Simulation summary

At the DFT (LDA) level, the (0001) facet of Cu₂HfP₂ [P-3m1] (6.1 Å film) shows an electronic density of states near the Fermi level (within about 0.2 eV) of 0.198 states/eV per atom.
At the revPBE level, Fe4Ni [I4/mmm] shows an electronic density of states near the Fermi level (within about 0.2 eV) of 0.892 states/eV per atom, a spin polarization P close to the Fermi level of -63.64 % and a max. atomic spin moment ms of 2.769 Bohr magnetons.
According to DFT (PBEsol), the (010) surface of TiNbSi4 [Amm2] (5.3 Å film) has an electronic density of states near the Fermi level (within about 0.2 eV) of 0.684 states/eV per atom.
At the DFT (PBE) level, the (010) surface of W2Mo [Cmmm] (19.1 Å film) shows an electronic density of states near the Fermi level (within about 0.2 eV) of 0.857 states/eV per atom.